Calculated properties

We ran r2SCAN+rVV10 on a (110)-oriented surface of pyrite-type MgTe2 [Pa-3] (MgTe2 (out of Mg2Te2) termination above Te and, on the other side, Te termination above Mg (out of Mg2Te2) and Te) and found that its mean surface energy is 0.58 J/m², its filled surface states above valence top is 0.14 eV and its mean tensile surface stress averaged over directions is 0.5 N/m. We ran r2SCAN on a (0001)-oriented surface of Mg2InN [P63/mmc] (In termination above Mg and, on the other side, Mg termination above N) and found that its mean surface energy is 0.70 J/m² and its mean tensile surface stress averaged over directions is 0.4 N/m. We ran r2SCAN on the (111) surface of TmRh3C [Pm-3m] (ending in TmRh3 over C and, on the other side, ending in C over TmRh3) and found that its mean surface energy is 2.05 J/m² and its mean tensile surface stress averaged over directions is 2.2 N/m. When a (510)-oriented surface of Zn4MnS5 [Cm] (Zn4MnS5 termination above Zn4MnS5) is calculated with r2SCAN, the mean surface energy is 0.57 J/m² and the mean tensile surface stress averaged over directions is 0.2 N/m. We ran r2SCAN on a (10-11)-oriented surface of La3YAl8 [P3m1] (La termination above LaAl and, on the other side, 2 Al termination above Al, 2 Al, La and YAl) and found that its mean surface energy is 1.21 J/m² and its mean tensile surface stress averaged over directions is 1.3 N/m. When a (100)-oriented surface of CsNi2F6 [Fd-3m] (2 F (out of CsF4) termination above F and, on the other side, CsF2 (out of CsF4) termination above F) is calculated with r2SCAN, the mean surface energy is 0.75 J/m² and the mean tensile surface stress averaged over directions is 0.3 N/m. When a (112)-oriented surface of Ag2MgSnSe4 [I-4] (3 Se (out of 4 Se) termination above Ag2MgSn and, on the other side, Se (out of 4 Se) termination above Ag2MgSn) is calculated with r2SCAN+rVV10, the mean surface energy is 0.60 J/m², the filled surface states above valence top is 0.41 eV and the mean tensile surface stress averaged over directions is 0.0 N/m. When a (10-11)-oriented surface of Ca3Rh4Al12 [P63/mmc] (Al termination above Al and 2 Ca and, on the other side, 4 Al termination above 2 Al) is calculated with r2SCAN, the mean surface energy is 1.49 J/m² and the mean tensile surface stress averaged over directions is 1.8 N/m. When a (100)-oriented surface of TiPd6In [P4/mmm] (TiPd2In termination above 4 Pd and, on the other side, 4 Pd termination above TiPd2In) is calculated with r2SCAN, the mean surface energy is 1.80 J/m² and the mean tensile surface stress averaged over directions is 1.8 N/m. When a (101)-oriented surface of Sr3GaAlSn2 [Imm2] (Ga termination above Al and, on the other side, Sr termination above Sn, Sr, Sn, Sr and Al) is calculated with r2SCAN, the mean surface energy is 0.84 J/m² and the mean tensile surface stress averaged over directions is 0.7 N/m. We ran r2SCAN on a (011)-oriented surface of Mg5ZrPd6 [Immm] (Mg termination above Pd, Mg, Pd, Mg, Pd and Zr and, on the other side, Pd termination above Mg, Pd, Mg, Pd and Zr) and found that its mean surface energy is 1.33 J/m² and its mean tensile surface stress averaged over directions is 1.2 N/m. When the (001) surface of BaSrTi2O6 [P4/mmm] (ending in BaO over TiO2 and, on the other side, ending in TiO2 over SrO) is calculated with r2SCAN, the mean surface energy is 1.11 J/m², the filled surface states above valence top is 1.03 eV and the mean tensile surface stress averaged over directions is 2.4 N/m. We ran r2SCAN on the (101) surface of Fe3Co4Ge [P4/mmm] (ending in half a plane of Co over FeGe and, on the other side, ending in half a plane of Co over 2 Fe) and found that its mean surface energy is 2.59 J/m² and its mean tensile surface stress averaged over directions is 2.1 N/m. We ran r2SCAN on the (101) surface of LaMnCuGe2 [I-4m2] (ending in Mn over Ge and, on the other side, ending in La over Cu) and found that its mean surface energy is 1.36 J/m² and its mean tensile surface stress averaged over directions is 1.1 N/m. When a (001)-oriented surface of Zr2Au [I4/mmm] (Au termination above Zr and, on the other side, Zr termination above Zr) is calculated with r2SCAN, the mean surface energy is 1.61 J/m² and the mean tensile surface stress averaged over directions is 1.3 N/m. We ran r2SCAN on a (100)-oriented surface of La2PtCuSn4 [Amm2] (LaCuSn2 termination above LaPtSn2 and, on the other side, LaPtSn2 termination above LaCuSn2) and found that its mean surface energy is 0.77 J/m² and its mean tensile surface stress averaged over directions is 1.7 N/m. We ran r2SCAN on the (101) surface of D022 NbAl3 [I4/mmm] (ending in Al over Al and Nb and, on the other side, ending in Al over Nb) and found that its mean surface energy is 2.29 J/m² and its mean tensile surface stress averaged over directions is 1.5 N/m. When a (103)-oriented surface of YCoNiSi2 [I-4m2] (Co termination above Si and, on the other side, Ni termination above Si) is calculated with r2SCAN, the mean surface energy is 1.69 J/m² and the mean tensile surface stress averaged over directions is 0.4 N/m. When a (101)-oriented surface of CdZn2S3 [Cc] (S termination above CdZn2S) is calculated with r2SCAN, the mean surface energy is 0.50 J/m² and the mean tensile surface stress averaged over directions is 0.2 N/m. We ran r2SCAN+rVV10 on a (01-12)-oriented surface of Bi8Te3 [R-3m] (Bi termination above Bi and Te) and found that its mean surface energy is 0.52 J/m² and its mean tensile surface stress averaged over directions is 0.8 N/m. When a (10-1)-oriented surface of Bi4Sb3Te [Pm] (2 Bi termination above SbTe and, on the other side, BiSb2 termination above Bi) is calculated with r2SCAN+rVV10, the mean surface energy is 0.43 J/m² and the mean tensile surface stress averaged over directions is 0.1 N/m. We ran r2SCAN+rVV10 on a (110)-oriented surface of Hg2CdSe3 [Cc] (Hg termination above Se and Cd and, on the other side, Se termination above Hg, Se, Hg, Se, Hg, Se and Cd) and found that its mean surface energy is 0.44 J/m² and its mean tensile surface stress averaged over directions is 0.0 N/m. We ran r2SCAN on a (10-10)-oriented surface of LaPdCu [P-6m2] (La termination above Pd and, on the other side, Cu termination above Pd) and found that its mean surface energy is 1.29 J/m² and its mean tensile surface stress averaged over directions is 1.6 N/m. We ran r2SCAN on a (0001)-oriented surface of GdNiZn [P-62m] (Ni2Zn3 termination above Gd3Ni and, on the other side, Gd3Ni termination above Ni2Zn3) and found that its mean surface energy is 1.39 J/m² and its mean tensile surface stress averaged over directions is 0.9 N/m.